DFT results

HSE06 predicts that Mo on Al's site in wurtzite AlN [P63mc] (charge +1, 2 unpaired electrons) has a d(Mo–N) for the 3 closest N atoms of 1.96 Å, a radial force constant k_r between Mo and each of its 3 nearest N neighbours of 14.0 eV/Å², a distance between Mo and its 4th closest N neighbour of 2.05 Å and a Mo–N stretching force constant for the 4th nearest N atom of 8.7 eV/Å².